At the hybrid DFT (HSE06) level, NaSc2SbO6 (space group R3) shows an effective mass of electrons of 0.61 m_0.

According to hybrid DFT (HSE06), Tl2ZnSnSe4 (space group I-42m) has an effective mass of electrons of 0.36 m_0.